{"formula": "Pd atom at an interstitial site inside a suspended 2H-WSe2 monolayer", "xc": "rev-vdW-DF2", "remark": "the same atoms are lower as another defect; not checked against measurements", "binding energy of the free neutral atom to the sheet (positive if bound) [eV]": -1.08}